Calculated properties

BEEF-vdW run on Li2Bi2O2SSe [P4mm, No. 99] finished: hole effective mass (harmonic mean over directions) = 0.836 m_0